Computed values

| crystal | functional | kn [GPa/nm] | interlayer sliding stiffness [GPa/nm] | interlayer gap d_gap (nucleus to nucleus) [Å] |
|---|---|---|---|---|
| 2L 1T-Nb2CS2 | r²SCAN+rVV10 | 80.3 | 20.3 | 3.03 |